First-principles data

Q: What does r²SCAN+rVV10 give for a free-standing (112) film of 8 cation layers cut from tetragonal (P42/nmc) Hf0.5Zr0.5O2 (indexed on a 3.6 × 3.6 × 5.2 Å cell, Hf and Zr in alternate planes, with 3 × (O replaced by 2 F) on each face per 37 Å² cell) (remark: not checked against measurements; the film left that phase as it relaxed, and what it became depends on the search)?
A: The surface excess energy per unit area, averaged over the top and bottom surfaces and referenced to the crystal and free HF and H<sub>2</sub>O at 0 K is -1.168 J/m^2, the E − E<sub>ref</sub> (ref.: bulk monoclinic P21/c with isolated HF and H<sub>2</sub>O at 0 K) is -239.2 meV per cation and the size of the vacuum-level shift from one face to the other is 0.01 eV.

Task: estimate the r²SCAN+rVV10 result for a freestanding (001)-oriented HfO<sub>2</sub> thin film 6 cation layers thick, cut from the ferroelectric orthorhombic Pca2_1 phase (polar axis c, 1×2 cell, with 1 × (OH⁻ added on the positive face and H⁺ added on the negative face) per 52 Å² cell) (remark: not checked against measurements; includes the effect of the field from its faces' net charge).
Answer: surface excess energy per unit area relative to the parent crystal and gaseous H<sub>2</sub>O at 0 K, averaged over both sides 1.906 J/m^2 and relative energy (references: bulk monoclinic P21/c and free H<sub>2</sub>O, 0 K) 564.2 meV per cation

Q: What does r²SCAN+rVV10 give for a freestanding (111)-oriented ZrO<sub>2</sub> thin film 8 cation layers thick, cut from the ferroelectric orthorhombic Pca2_1 phase (polar axis c, with 4 H2O taken up on each face per 46 Å² cell) (remark: not checked against measurements; includes the effect of the field from its faces' net charge)?
A: The surface excess energy per unit area relative to the parent crystal and gaseous H<sub>2</sub>O at 0 K, averaged over both sides is -0.090 J/m^2 and the relative energy (references: bulk monoclinic P21/c and free H<sub>2</sub>O, 0 K) is 18.7 meV per cation.

Task: estimate the one-shot HSE06 on r²SCAN+rVV10 orbitals and geometries result for a free-standing (0001) film of 4 cation layers cut from hexagonal (P-3m1) La2O3 (indexed on a 3.9 × 3.9 × 6.1 Å cell, 2×2 cell, with 5 H2O taken up on each face per 53 Å² cell) (remark: not checked against measurements; the film left that phase as it relaxed, and what it became depends on the search; the phase may yet survive in DFT).
Answer: surface excess energy per unit area relative to the parent crystal and gaseous H<sub>2</sub>O at 0 K, averaged over both sides -0.917 J/m^2 and energy relative to the bulk hexagonal (P-3m1) phase and free H2O at 0 K -382.5 meV per cation

Q: What does one-shot HSE06 on r²SCAN+rVV10 orbitals and geometries give for a free-standing (0001) film of 2 cation layers cut from wurtzite (P63mc) ZnO (2×2 cell, with 1 × (O²⁻ added on the positive face and O²⁻ taken off on the negative face) per 36 Å² cell, faces named by its polarization as cut) (remark: not checked against measurements; the film left that phase as it relaxed, and what it became depends on the search; the phase may yet survive in DFT)?
A: The surface excess energy per unit area relative to the parent crystal, averaged over both sides is 0.651 J/m^2 and the E − E<sub>bulk</sub>(wurtzite, P63mc) is 367.2 meV per cation.